DFT results

natisite-type lithium titanosilicate, gap: HSE06, wavelength: 589, thickness: 500
functional: r2SCAN
calculated Kane energy of the transition across the least direct gap: 0.00 eV